Simulation summary

Calculations on Mg2BiAsP2 (P1) with r2SCAN yield an average electron effective mass of 0.18 m_e.
Calculations on TaZr2C3 (Immm, No. 71) with r2SCAN yield a mass density of 8.975 g/cm³, a mean NN distance of 2.284 Å, a length of lattice vector a of 3.263 Å, a length of lattice vector b of 4.616 Å, a c of 9.813 Å and an average nearest-neighbor distance at the 6-coordinate Ta site of 2.276 Å.